Simulation summary

r²SCAN run on SnCu2Ba2 (space group C2/c), 119Sn Mössbauer spectroscopy finished: isomer shift at Sn nuclei (CaSnO3 or SnO2 standard) = 1.84 mm/s, electric quadrupole splitting at the tin nucleus = -0.68 mm/s, main component Vzz of the EFG tensor at Sn = 8.03 ×10²¹ V/m², EFG asymmetry parameter η at the Sn site = 0.31
r2SCAN+rVV10 run on SnBa3S4 (space group Pm-3m), 119Sn Mössbauer spectroscopy finished: isomer shift at Sn nuclei (CaSnO3 or SnO2 standard) = 3.83 mm/s, electric quadrupole splitting at the tin nucleus = 0.00 mm/s
r²SCAN run on Pd8Sn2B (space group Immm), 119Sn Mössbauer spectrum finished: isomer shift at Sn nuclei (CaSnO3 or SnO2 standard) = 1.48 mm/s, electric quadrupole splitting at the tin nucleus = 0.41 mm/s, main component Vzz of the EFG tensor at Sn = -4.71 ×10²¹ V/m², EFG asymmetry parameter η at the Sn site = 0.60
r2SCAN+rVV10 run on copper strontium tin selenide (space group I222), 119Sn Mössbauer spectroscopy finished: isomer shift at Sn nuclei (CaSnO3 or SnO2 standard) = 1.69 mm/s, electric quadrupole splitting at the tin nucleus = -0.04 mm/s, main component Vzz of the EFG tensor at Sn = 0.43 ×10²¹ V/m², EFG asymmetry parameter η at the Sn site = 0.30
r²SCAN run on SnAl2Pd8 (space group C2/m), 119Sn Mössbauer spectroscopy finished: isomer shift at Sn nuclei (CaSnO3 or SnO2 standard) = 1.55 mm/s, electric quadrupole splitting at the tin nucleus = 0.90 mm/s, main component Vzz of the EFG tensor at Sn = -10.8 ×10²¹ V/m², EFG asymmetry parameter η at the Sn site = 0.14
r²SCAN run on SnAl3Pt4Sr2 (space group P-4m2), 119Sn Mössbauer spectroscopy finished: isomer shift at Sn nuclei (CaSnO3 or SnO2 standard) = 1.63 mm/s, electric quadrupole splitting at the tin nucleus = 0.29 mm/s, main component Vzz of the EFG tensor at Sn = -3.53 ×10²¹ V/m², EFG asymmetry parameter η at the Sn site = 0.00
r²SCAN run on SnInPd2 (space group Pmmn), 119Sn Mössbauer spectroscopy finished: isomer shift at Sn nuclei (CaSnO3 or SnO2 standard) = 2.00 mm/s, electric quadrupole splitting at the tin nucleus = -0.66 mm/s, main component Vzz of the EFG tensor at Sn = 7.89 ×10²¹ V/m², EFG asymmetry parameter η at the Sn site = 0.27
r2SCAN+rVV10 run on SnZn2Ba2As4 (space group C2/m), 119Sn Mössbauer spectroscopy finished: isomer shift at Sn nuclei (CaSnO3 or SnO2 standard) = 3.16 mm/s, electric quadrupole splitting at the tin nucleus = -0.57 mm/s, main component Vzz of the EFG tensor at Sn = 6.88 ×10²¹ V/m², EFG asymmetry parameter η at the Sn site = 0.16